free pair of neutral xenon and osmium atoms, lowest electronic state found, unrestricted calculation; scalar-relativistic ωB97M-V (remark: unlike r2SCAN's); net unpaired electron count at an internuclear distance of 1.2 Å: 0.00; net unpaired electron count at an internuclear distance of 2.2 Å: 2; net unpaired electron count at an internuclear distance of 2.4 Å: 2
free pair of neutral boron and rubidium atoms, lowest electronic state found, unrestricted calculation; scalar-relativistic PBE0 (remark: unlike r2SCAN's); net unpaired electron count at an internuclear distance of 0.25 Å: 0.00
free pair of neutral zirconium and tellurium atoms, lowest electronic state found, unrestricted calculation; scalar-relativistic MP2 (remark: unlike r2SCAN's); net unpaired electron count at an internuclear distance of 1.2 Å: 0.00; net unpaired electron count at an internuclear distance of 1.3 Å: 0.00; net unpaired electron count at an internuclear distance of 1.8 Å: 0.00; net unpaired electron count at an internuclear distance of 2 Å: 0.00; net unpaired electron count at an internuclear distance of 2.2 Å: 0.00
free pair of neutral helium and gold atoms, lowest electronic state found, unrestricted calculation; scalar-relativistic r2SCAN; net unpaired electron count at an internuclear distance of 0.8 Å: 1; net unpaired electron count at an internuclear distance of 0.9 Å: 1; net unpaired electron count at an internuclear distance of 1 Å: 1; net unpaired electron count at an internuclear distance of 1.1 Å: 1; net unpaired electron count at an internuclear distance of 1.2 Å: 1; net unpaired electron count at an internuclear distance of 1.3 Å: 1
free pair of neutral magnesium and manganese atoms, lowest electronic state found, unrestricted calculation; scalar-relativistic r2SCAN; net unpaired electron count at an internuclear distance of 0.15 Å: 1; net unpaired electron count at an internuclear distance of 0.2 Å: 1; net unpaired electron count at an internuclear distance of 0.25 Å: 1; net unpaired electron count at an internuclear distance of 0.3 Å: 1; net unpaired electron count at an internuclear distance of 0.35 Å: 1; net unpaired electron count at an internuclear distance of 0.4 Å: 1
free pair of neutral tungsten and lead atoms, lowest electronic state found, unrestricted calculation; scalar-relativistic r2SCAN; net unpaired electron count at an internuclear distance of 0.45 Å: 2; net unpaired electron count at an internuclear distance of 0.5 Å: 0.00; net unpaired electron count at an internuclear distance of 0.6 Å: 0.00; net unpaired electron count at an internuclear distance of 0.7 Å: 0.00; net unpaired electron count at an internuclear distance of 0.8 Å: 0.00; net unpaired electron count at an internuclear distance of 0.9 Å: 0.00
free pair of neutral boron and iodine atoms, lowest electronic state found, unrestricted calculation; scalar-relativistic CCSD(T) (remark: unlike r2SCAN's); net unpaired electron count at an internuclear distance of 0.5 Å: 0.00; net unpaired electron count at an internuclear distance of 1 Å: 0.00
an isolated pair of neutral Y and Te atoms, lowest electronic state found, spin-unrestricted; scalar-relativistic CCSD(T) (remark: unlike r2SCAN's); net unpaired electron count at an internuclear distance of 1.6 Å: 1
free pair of neutral manganese and thallium atoms, lowest electronic state found, unrestricted calculation; scalar-relativistic r2SCAN (remark: spin-contaminated, so the true ground state's may differ); net unpaired electron count at an internuclear distance of 0.5 Å: 0.00; net unpaired electron count at an internuclear distance of 1 Å: 0.00; net unpaired electron count at an internuclear distance of 1.4 Å: 2; net unpaired electron count at an internuclear distance of 1.5 Å: 4; net unpaired electron count at an internuclear distance of 1.6 Å: 4; net unpaired electron count at an internuclear distance of 1.8 Å: 4
free pair of neutral sodium and antimony atoms, lowest electronic state found, unrestricted calculation; scalar-relativistic LDA (remark: unlike r2SCAN's); net unpaired electron count at an internuclear distance of 1.6 Å: 0.00
free pair of neutral neon and scandium atoms, lowest electronic state found, unrestricted calculation; scalar-relativistic r2SCAN; net unpaired electron count at an internuclear distance of 1.6 Å: 1; net unpaired electron count at an internuclear distance of 1.8 Å: 1
free pair of neutral titanium and rhodium atoms, lowest electronic state found, unrestricted calculation; scalar-relativistic r2SCAN; net unpaired electron count at an internuclear distance of 0.25 Å: 1; net unpaired electron count at an internuclear distance of 0.3 Å: 1; net unpaired electron count at an internuclear distance of 0.35 Å: 1; net unpaired electron count at an internuclear distance of 0.4 Å: 1; net unpaired electron count at an internuclear distance of 0.45 Å: 1; net unpaired electron count at an internuclear distance of 0.5 Å: 3
an isolated pair of neutral V and Nb atoms, lowest electronic state found, spin-unrestricted; scalar-relativistic r2SCAN; net unpaired electron count at an internuclear distance of 1.2 Å: 0.00; net unpaired electron count at an internuclear distance of 1.3 Å: 0.00; net unpaired electron count at an internuclear distance of 1.4 Å: 0.00; net unpaired electron count at an internuclear distance of 1.5 Å: 2; net unpaired electron count at an internuclear distance of 1.6 Å: 2
an isolated pair of neutral Tl and Bi atoms, lowest electronic state found, spin-unrestricted; scalar-relativistic PBE0 (remark: unlike r2SCAN's); net unpaired electron count at an internuclear distance of 0.45 Å: 2; net unpaired electron count at an internuclear distance of 2.2 Å: 0.00
an isolated pair of neutral Cl and La atoms, lowest electronic state found, spin-unrestricted; scalar-relativistic CCSD(T) (remark: unlike r2SCAN's); net unpaired electron count at an internuclear distance of 0.4 Å: 0.00; net unpaired electron count at an internuclear distance of 1 Å: 0.00; net unpaired electron count at an internuclear distance of 1.3 Å: 2; net unpaired electron count at an internuclear distance of 1.5 Å: 0.00; net unpaired electron count at an internuclear distance of 1.6 Å: 0.00; net unpaired electron count at an internuclear distance of 2 Å: 0.00
an isolated pair of neutral Mo and Os atoms, lowest electronic state found, spin-unrestricted; scalar-relativistic Hartree-Fock (remark: unlike r2SCAN's); net unpaired electron count at an internuclear distance of 0.35 Å: 2; net unpaired electron count at an internuclear distance of 0.8 Å: 4; net unpaired electron count at an internuclear distance of 1.1 Å: 4; net unpaired electron count at an internuclear distance of 1.2 Å: 2
free pair of neutral hydrogen and scandium atoms, lowest electronic state found, unrestricted calculation; scalar-relativistic r2SCAN; net unpaired electron count at an internuclear distance of 0.05 Å: 4; net unpaired electron count at an internuclear distance of 0.07 Å: 4; net unpaired electron count at an internuclear distance of 0.1 Å: 4; net unpaired electron count at an internuclear distance of 0.125 Å: 4; net unpaired electron count at an internuclear distance of 0.15 Å: 4; net unpaired electron count at an internuclear distance of 0.2 Å: 2
free pair of neutral vanadium and hafnium atoms, lowest electronic state found, unrestricted calculation; scalar-relativistic CCSD(T) (remark: less sure, as one determinant describes the pair poorly; unlike r2SCAN's); net unpaired electron count at an internuclear distance of 1.5 Å: 3
free pair of neutral vanadium and gallium atoms, lowest electronic state found, unrestricted calculation; scalar-relativistic ωB97M-V (remark: unlike r2SCAN's); net unpaired electron count at an internuclear distance of 1.6 Å: 2; net unpaired electron count at an internuclear distance of 2.2 Å: 4
free pair of neutral phosphorus and chromium atoms, lowest electronic state found, unrestricted calculation; scalar-relativistic Hartree-Fock (remark: unlike r2SCAN's); net unpaired electron count at an internuclear distance of 0.7 Å: 3; net unpaired electron count at an internuclear distance of 0.9 Å: 5; net unpaired electron count at an internuclear distance of 1 Å: 5; net unpaired electron count at an internuclear distance of 1.1 Å: 5; net unpaired electron count at an internuclear distance of 1.2 Å: 5; net unpaired electron count at an internuclear distance of 1.3 Å: 5
free pair of neutral molybdenum and rhenium atoms, lowest electronic state found, unrestricted calculation; scalar-relativistic CCSD(T) (remark: unlike r2SCAN's); net unpaired electron count at an internuclear distance of 0.8 Å: 1
an isolated pair of neutral Si and Ta atoms, lowest electronic state found, spin-unrestricted; scalar-relativistic PBE0 (remark: unlike r2SCAN's); net unpaired electron count at an internuclear distance of 1.8 Å: 1
free pair of neutral magnesium and thallium atoms, lowest electronic state found, unrestricted calculation; scalar-relativistic Hartree-Fock (remark: unlike r2SCAN's); net unpaired electron count at an internuclear distance of 0.25 Å: 3; net unpaired electron count at an internuclear distance of 2 Å: 3
free pair of neutral titanium and osmium atoms, lowest electronic state found, unrestricted calculation; scalar-relativistic r2SCAN; net unpaired electron count at an internuclear distance of 0.3 Å: 4; net unpaired electron count at an internuclear distance of 0.35 Å: 4; net unpaired electron count at an internuclear distance of 0.4 Å: 2; net unpaired electron count at an internuclear distance of 0.45 Å: 2; net unpaired electron count at an internuclear distance of 0.5 Å: 2; net unpaired electron count at an internuclear distance of 0.6 Å: 2